DFT results

crystal & symmetry & system & functional & ionization potential [eV] \\
\hline
(0001)-oriented hexagonal LaBr$_{3}$ surface & P6$_{3}$/m, hexagonal & 15.6 Å thick & r²SCAN+D4 & 6.82 \\
(11$\bar{2}$0)-oriented LiBaBi surface & P6$_{3}$/mmc, hexagonal & 5.0 Å thick & revTPSS & 2.76 \\